Formula & Space group & Case & Theory & Result \\
\hline
MgCd$_7$In$_{16}$Br$_{32}$ & #12 & - & HSEsol & theoretical band gap 2.52 eV \\
Zn$_4$SeS$_3$ & #160 & interstitial H & r2SCAN, against HSE06's band edges & donor transition level below the conduction band minimum 1.09 eV; trap depth of the deepest defect level, relative to the nearest band edge 1.09 eV; acceptor ionisation energy (E$_A$ − E$_V$) 1.63 eV; formation energy of H_i⁺ at the VBM 0.84 eV \\
betaII-lithium cobalt silicate & - & - & r2SCAN+U & atomic volume 10.1 A^3/atom \\
InGe$_6$Te$_8$(0001) slab & #148 & - & r2SCAN & E$_{ad}$ (intact H$_2$O, r2SCAN) -0.21 eV \\